We ran rev-vdW-DF2 on RhH(CO)2 on Rh(111) and found that its minimum Rh(ads)-Rh(surf) bond distance is 2.53 Å, its shortest C–Rh bond length between adsorbate and surface is 2.00 Å, its shortest H–Rh bond length between adsorbate and surface is 1.75 Å, its d(Rh–O) in the adsorbate is 2.21 Å, its longest intra-adsorbate C-O bond length is 1.24 Å and its d(Rh–C) in the adsorbate is 1.94 Å.